First-principles data

GaAl6Sb7 (space group P63) by r2SCAN with the gap of HSE06, with independent particles → maximum principal index of refraction at λ = 1310 nm 3.32
MgSb2Se4 (space group Pnma) by r2SCAN with the gap of HSE06, with independent particles → maximum principal index of refraction at λ = 1310 nm 3.70
Cu2ZnSiTe2S2 (space group C2) by r2SCAN with the gap of HSE06, with independent particles → maximum principal index of refraction at λ = 1310 nm 2.96
Y2ScIrS6 (space group P21/c) by r2SCAN with the gap of HSE06, with independent particles → maximum principal index of refraction at λ = 1310 nm 3.05
Mg3Sb2Se6 (space group C2/m) by r2SCAN with the gap of HSE06, with independent particles → maximum principal index of refraction at λ = 1310 nm 3.66
YSb3Se6 (space group Pmn21) by r2SCAN with the gap of HSE06, with independent particles → maximum principal index of refraction at λ = 1310 nm 3.65
Li3Sc7Ge4Mo12S42 (space group P1), gap: HSE06, wavelength: 1310, height: 262 by r2SCAN with the gap of HSE06, with independent particles → maximum principal index of refraction at λ = 1310 nm 3.15
YSbSe3 (space group Pnma) by r2SCAN with the gap of HSE06, with independent particles → maximum principal index of refraction at λ = 1310 nm 3.50
Sc7Sb9S24 (space group P1), gap: HSE06, wavelength: 1310, height: 262 by r2SCAN with the gap of HSE06, with independent particles → maximum principal index of refraction at λ = 1310 nm 3.22
Li3YAs2 (space group P-3m1) by r2SCAN with the gap of HSE06, with independent particles → maximum principal index of refraction at λ = 1310 nm 3.34